Relaxed structures from a DFT study of Ru(CO)4 adsorbed on Ru/Si-terminated CsCl-type RuSi(110) precovered with 16.5 Ru per nm²

They can include metastable forms and reference structures, such as a clean host or a free molecule. Learned potentials proposed many of the starting structures, and made any amorphous part.

A slab (C4O4Ru49Si32), relaxed in rev-vdW-DF2 with the first 32 atoms held:
89
Lattice="10.1525 0 0 -3.3842 9.5719 0 0 0 27.5" pbc="T T F"
Ru 0.846 1.196 6
Si 3.384 1.196 6
Ru 5.922 1.196 6
Si 8.46 1.196 6
Si 0 3.59 6
Ru 2.538 3.59 6
Si 5.076 3.59 6
Ru 7.614 3.59 6
Ru -0.846 5.982 6
Si 1.692 5.982 6
Ru 4.23 5.982 6
Si 6.768 5.982 6
Si -1.692 8.375 6
Ru 0.846 8.375 6
Si 3.384 8.375 6
Ru 5.922 8.375 6
Si 0 0 8.072
Ru 2.538 0 8.072
Si 5.076 0 8.072
Ru 7.614 0 8.072
Ru -0.846 2.393 8.072
Si 1.692 2.393 8.072
Ru 4.23 2.393 8.072
Si 6.768 2.393 8.072
Si -1.692 4.786 8.072
Ru 0.846 4.786 8.072
Si 3.384 4.786 8.072
Ru 5.922 4.786 8.072
Ru -2.538 7.179 8.072
Si 0 7.179 8.072
Ru 2.538 7.179 8.072
Si 5.076 7.179 8.072
Ru 0.82 1.213 10.122
Ru 5.891 1.218 10.114
Si 0.003 3.584 10.144
Ru 2.571 3.564 10.129
Ru 7.636 3.568 10.128
Ru -0.877 5.998 10.119
Ru 4.203 6.002 10.134
Si 6.754 5.974 10.127
Si -1.687 8.387 10.121
Ru 0.873 8.36 10.114
Ru 5.947 8.352 10.116
Si 3.395 1.192 10.164
Si 8.455 1.184 10.152
Si 5.079 3.581 10.151
Si 1.696 5.992 10.161
Si 3.38 8.382 10.172
Ru 7.603 0.022 12.094
Ru 0.837 4.765 12.112
Ru 5.918 4.789 12.135
Ru -0.861 9.529 12.101
Si 10.135 0.02 12.239
Si 1.711 2.37 12.207
Si 6.776 2.392 12.224
Si -1.686 4.788 12.195
Si 3.39 4.791 12.216
Si 0.002 7.166 12.206
Si 5.05 7.208 12.226
Ru 7.591 7.193 12.229
Ru -0.829 2.396 12.255
Ru 4.258 2.382 12.271
Ru 2.509 7.18 12.256
Si 1.693 9.57 12.284
Ru 0.989 1.142 14.142
Ru 2.47 3.638 14.107
Ru 7.558 3.653 14.104
Ru -0.793 5.923 14.1
Ru 4.308 5.944 14.128
Ru 5.751 8.487 14.14
Ru 6.142 1.101 14.201
Ru 0.708 8.432 14.169
Ru -0.028 3.516 14.507
Ru 6.855 6.153 14.466
Ru -1.852 8.212 14.489
Ru 3.486 1.333 14.63
Ru 5.069 3.571 14.602
Ru 1.738 5.986 14.583
Ru 3.234 8.136 14.839
Ru 8.743 1.533 14.851
C 6.949 0.242 16.003
C 1.568 7.233 16.034
C 4.484 1.943 16.226
Ru 5.05 0.086 16.553
O 7.977 0.76 16.557
O 4.739 3.105 16.626
O 1.2 7.503 17.168
C 5.405 0.592 18.354
O 5.655 0.937 19.422

A slab (C4O4Ru49Si32), relaxed in rev-vdW-DF2 with the first 32 atoms held:
89
Lattice="10.1525 0 0 -3.3842 9.5719 0 0 0 27.5" pbc="T T F"
Ru 0.846 1.196 6
Si 3.384 1.196 6
Ru 5.922 1.196 6
Si 8.46 1.196 6
Si 0 3.59 6
Ru 2.538 3.59 6
Si 5.076 3.59 6
Ru 7.614 3.59 6
Ru -0.846 5.982 6
Si 1.692 5.982 6
Ru 4.23 5.982 6
Si 6.768 5.982 6
Si -1.692 8.375 6
Ru 0.846 8.375 6
Si 3.384 8.375 6
Ru 5.922 8.375 6
Si 0 0 8.072
Ru 2.538 0 8.072
Si 5.076 0 8.072
Ru 7.614 0 8.072
Ru -0.846 2.393 8.072
Si 1.692 2.393 8.072
Ru 4.23 2.393 8.072
Si 6.768 2.393 8.072
Si -1.692 4.786 8.072
Ru 0.846 4.786 8.072
Si 3.384 4.786 8.072
Ru 5.922 4.786 8.072
Ru -2.538 7.179 8.072
Si 0 7.179 8.072
Ru 2.538 7.179 8.072
Si 5.076 7.179 8.072
Ru 0.819 1.199 10.09
Ru 5.894 1.205 10.126
Si 8.46 1.19 10.123
Ru 2.566 3.587 10.09
Si 5.077 3.595 10.123
Ru 7.642 3.581 10.126
Ru -0.854 5.991 10.124
Ru 4.214 6.008 10.128
Ru 0.854 8.367 10.124
Ru 5.938 8.35 10.127
Si 3.349 1.206 10.156
Si 0.035 3.58 10.156
Si 1.682 5.974 10.164
Si 6.781 5.977 10.165
Si -1.683 8.383 10.165
Si 3.371 8.381 10.165
Ru 7.618 0.019 12.145
Ru 2.518 0.058 12.127
Ru 0.866 4.727 12.127
Ru 5.917 4.766 12.146
Si 5.039 0.023 12.248
Ru 9.32 2.333 12.201
Si 6.768 2.392 12.184
Ru 4.217 2.452 12.201
Si -1.656 4.762 12.246
Si 3.387 4.829 12.16
Ru -2.513 7.141 12.239
Si -0.001 7.179 12.205
Ru 2.511 7.217 12.239
Si 5.076 7.179 12.209
Si 6.765 9.528 12.161
Si 1.691 2.392 12.497
Ru 5.981 1.206 14.115
Ru 7.556 3.578 14.113
Ru -0.7 5.929 14.123
Ru 4.262 5.963 14.109
Ru 0.697 8.428 14.123
Ru 5.888 8.394 14.11
Ru 0.89 0.89 14.243
Ru 2.495 3.894 14.242
Ru 8.543 1.269 14.499
Ru 4.995 3.518 14.499
Ru 6.795 5.959 14.487
Ru 3.355 8.397 14.487
Ru 3.486 1.412 14.566
Ru -0.101 3.376 14.564
Ru 1.933 6.43 14.897
Ru -1.936 7.926 14.897
C 2.24 0.402 15.816
C 1.153 4.371 15.825
Ru 1.688 2.393 16.364
O 1.277 5.444 16.526
O -1.274 8.91 16.528
C 0.386 1.966 17.682
C 2.97 2.808 17.706
O -0.403 1.686 18.474
O 3.743 3.082 18.515

A slab (C4O4Ru49Si32), relaxed in rev-vdW-DF2 with the first 32 atoms held:
89
Lattice="10.1525 0 0 -3.3842 9.5719 0 0 0 27.5" pbc="T T F"
Ru 0.846 1.196 6
Si 3.384 1.196 6
Ru 5.922 1.196 6
Si 8.46 1.196 6
Si 0 3.59 6
Ru 2.538 3.59 6
Si 5.076 3.59 6
Ru 7.614 3.59 6
Ru -0.846 5.982 6
Si 1.692 5.982 6
Ru 4.23 5.982 6
Si 6.768 5.982 6
Si -1.692 8.375 6
Ru 0.846 8.375 6
Si 3.384 8.375 6
Ru 5.922 8.375 6
Si 0 0 8.072
Ru 2.538 0 8.072
Si 5.076 0 8.072
Ru 7.614 0 8.072
Ru -0.846 2.393 8.072
Si 1.692 2.393 8.072
Ru 4.23 2.393 8.072
Si 6.768 2.393 8.072
Si -1.692 4.786 8.072
Ru 0.846 4.786 8.072
Si 3.384 4.786 8.072
Ru 5.922 4.786 8.072
Ru -2.538 7.179 8.072
Si 0 7.179 8.072
Ru 2.538 7.179 8.072
Si 5.076 7.179 8.072
Ru 0.879 1.177 10.119
Si 3.382 1.213 10.122
Ru 5.934 1.185 10.129
Ru 2.519 3.598 10.139
Si 5.086 3.593 10.142
Ru 7.595 3.603 10.097
Ru -0.824 5.971 10.106
Ru 4.255 5.973 10.122
Si -1.708 8.36 10.131
Ru 0.821 8.402 10.124
Ru 5.903 8.393 10.123
Si 8.47 1.201 10.153
Si -0.01 3.597 10.191
Si 1.682 5.973 10.163
Si 6.786 5.977 10.16
Si 3.388 8.366 10.16
Ru 9.28 2.382 12.098
Ru -2.5 7.176 12.12
Ru 2.54 7.166 12.139
Ru 2.516 0.021 12.232
Si 10.133 0 12.232
Ru 4.215 2.393 12.185
Si 6.77 2.352 12.186
Ru 5.93 4.731 12.201
Si 3.359 4.786 12.19
Si 0.013 7.176 12.17
Si 5.114 7.154 12.213
Si 1.701 9.566 12.189
Si 1.647 2.408 12.257
Ru 0.804 4.795 12.253
Si 8.453 4.785 12.332
Ru 4.227 9.525 12.253
Ru 5.88 1.201 14.105
Ru 2.567 3.606 14.131
Ru 4.148 5.982 14.087
Ru 0.904 8.344 14.075
Ru 6.007 8.31 14.126
Ru 0.655 1.31 14.152
Ru 7.72 3.366 14.185
Ru -0.861 6.146 14.18
Ru 3.276 1.135 14.423
Ru 5.133 3.62 14.463
Ru 3.42 8.386 14.535
Ru -1.567 8.628 14.512
Ru 6.648 5.806 14.653
Ru 0.147 3.813 14.836
Ru 1.736 6.029 14.757
Ru 8.211 0.785 14.911
C 8.725 2.937 15.959
C 0.02 5.533 16.148
Ru 8.389 4.833 16.414
C 6.155 6.284 16.401
O 8.632 1.815 16.579
O 1.007 6.089 16.7
O 5.674 6.636 17.403
C 8.239 4.775 18.299
O 8.194 4.729 19.452

A slab (C4O4Ru49Si32), relaxed in rev-vdW-DF2 with the first 32 atoms held:
89
Lattice="10.1525 0 0 -3.3842 9.5719 0 0 0 27.5" pbc="T T F"
Ru 0.846 1.196 6
Si 3.384 1.196 6
Ru 5.922 1.196 6
Si 8.46 1.196 6
Si 0 3.59 6
Ru 2.538 3.59 6
Si 5.076 3.59 6
Ru 7.614 3.59 6
Ru -0.846 5.982 6
Si 1.692 5.982 6
Ru 4.23 5.982 6
Si 6.768 5.982 6
Si -1.692 8.375 6
Ru 0.846 8.375 6
Si 3.384 8.375 6
Ru 5.922 8.375 6
Si 0 0 8.072
Ru 2.538 0 8.072
Si 5.076 0 8.072
Ru 7.614 0 8.072
Ru -0.846 2.393 8.072
Si 1.692 2.393 8.072
Ru 4.23 2.393 8.072
Si 6.768 2.393 8.072
Si -1.692 4.786 8.072
Ru 0.846 4.786 8.072
Si 3.384 4.786 8.072
Ru 5.922 4.786 8.072
Ru -2.538 7.179 8.072
Si 0 7.179 8.072
Ru 2.538 7.179 8.072
Si 5.076 7.179 8.072
Ru 0.825 1.222 10.123
Ru 5.9 1.21 10.123
Si 8.448 1.192 10.119
Si -0.001 3.611 10.127
Ru 2.556 3.575 10.128
Si 5.088 3.592 10.143
Ru 7.645 3.575 10.113
Ru -0.867 5.997 10.138
Si 1.703 5.986 10.148
Ru 4.201 6 10.107
Ru 0.879 8.356 10.14
Ru 5.944 8.36 10.104
Si 3.39 1.189 10.155
Si 6.756 5.989 10.189
Si -1.702 8.366 10.162
Si 3.4 8.364 10.171
Ru 7.674 0.024 12.101
Ru 5.884 4.766 12.091
Ru -0.85 9.563 12.147
Ru 4.226 2.348 12.248
Si 1.695 2.394 12.182
Si 6.743 2.39 12.246
Ru 9.281 2.426 12.232
Ru 0.842 4.795 12.161
Si 3.375 4.756 12.184
Si 8.414 4.804 12.241
Si -0.016 7.174 12.195
Si -3.363 9.571 12.165
Si 1.741 9.561 12.211
Ru 2.571 7.149 12.274
Si 5.085 7.187 12.328
Ru 7.577 7.184 12.252
Ru 6.016 1.082 14.148
Ru 0.894 1.178 14.069
Ru 2.487 3.598 14.093
Ru 7.431 3.728 14.143
Ru -0.808 5.988 14.121
Ru 0.795 8.39 14.083
Ru 4.353 5.744 14.177
Ru 5.881 8.561 14.173
Ru -0.113 3.52 14.438
Ru 3.43 1.218 14.513
Ru 8.573 1.466 14.518
Ru 1.712 5.987 14.597
Ru 3.311 8.213 14.628
Ru -1.65 8.449 14.709
Ru 6.929 6.231 14.827
Ru 4.846 3.187 14.882
C 5.371 5.326 15.942
C 6.944 7.928 16.175
C 2.973 7.162 16.252
Ru 5.044 7.246 16.392
O 5.282 4.215 16.569
O 1.998 6.524 16.671
O -2.226 8.447 16.742
C 4.997 7.143 18.294
O 4.969 7.069 19.443

A slab (C4O4Ru49Si32), relaxed in rev-vdW-DF2 with the first 32 atoms held:
89
Lattice="10.1525 0 0 -3.3842 9.5719 0 0 0 27.5" pbc="T T F"
Ru 0.846 1.196 6
Si 3.384 1.196 6
Ru 5.922 1.196 6
Si 8.46 1.196 6
Si 0 3.59 6
Ru 2.538 3.59 6
Si 5.076 3.59 6
Ru 7.614 3.59 6
Ru -0.846 5.982 6
Si 1.692 5.982 6
Ru 4.23 5.982 6
Si 6.768 5.982 6
Si -1.692 8.375 6
Ru 0.846 8.375 6
Si 3.384 8.375 6
Ru 5.922 8.375 6
Si 0 0 8.072
Ru 2.538 0 8.072
Si 5.076 0 8.072
Ru 7.614 0 8.072
Ru -0.846 2.393 8.072
Si 1.692 2.393 8.072
Ru 4.23 2.393 8.072
Si 6.768 2.393 8.072
Si -1.692 4.786 8.072
Ru 0.846 4.786 8.072
Si 3.384 4.786 8.072
Ru 5.922 4.786 8.072
Ru -2.538 7.179 8.072
Si 0 7.179 8.072
Ru 2.538 7.179 8.072
Si 5.076 7.179 8.072
Ru 0.888 1.169 10.135
Ru 5.959 1.168 10.133
Si -0.011 3.583 10.132
Ru 2.504 3.616 10.117
Si 5.071 3.58 10.122
Ru 7.583 3.608 10.124
Ru -0.816 5.961 10.13
Si 1.695 5.994 10.132
Ru 4.261 5.96 10.116
Si 6.776 5.994 10.134
Ru 0.806 8.406 10.133
Ru 5.892 8.4 10.121
Si 3.389 1.193 10.151
Si 8.456 1.19 10.169
Si -1.691 8.373 10.153
Si 3.385 8.378 10.156
Ru -0.819 2.415 12.109
Ru 4.243 2.412 12.086
Ru 2.53 7.173 12.091
Ru 7.589 7.178 12.104
Si 1.726 2.425 12.189
Si 6.787 2.38 12.229
Si -1.687 4.795 12.23
Si 3.391 4.787 12.22
Ru 5.919 4.784 12.241
Si -0.003 7.191 12.247
Si 5.058 7.167 12.214
Si 1.697 9.562 12.249
Si 6.757 9.561 12.225
Ru 0.85 4.798 12.268
Ru -0.84 9.558 12.319
Ru 4.241 9.566 12.295
Ru 0.781 1.274 14.086
Ru 5.813 1.302 14.135
Ru 2.661 3.51 14.136
Ru 7.709 3.522 14.135
Ru -0.981 6.084 14.145
Ru 4.042 6.112 14.135
Ru 6.044 8.304 14.149
Ru 1.029 8.251 14.177
Ru 0.091 3.726 14.524
Ru 5.171 3.781 14.518
Ru 6.615 5.826 14.503
Ru 3.317 1.089 14.596
Ru 8.362 1.116 14.636
Ru 1.526 5.761 14.587
Ru -1.563 8.521 14.666
Ru 3.434 8.48 14.73
C -0.126 9.197 15.999
C 4.896 9.52 16.265
Ru 0.064 0.147 16.386
O 3.921 8.865 16.706
O 0.204 9.016 17.127
C -2.902 8.262 17.524
C 0.467 1.397 17.757
O 7.457 7.362 18.214
O 0.69 2.156 18.597
